{"compound": "V_O + F near the interface of o-Hf₀.₅Zr₀.₅O₂(100) on amorphous SiO₂", "system": "d_int = 5.7 Å (in a-SiO₂, from interface #1)", "method": "HSE06", "remark": "one site in one model; not checked against measurements", "binding energy (positive if bound) relative to interstitial F 5.9 Å into the amorphous SiO2 (Fermi level at the CBM of orthorhombic Hf0.5Zr0.5O2) [eV]": 0.08}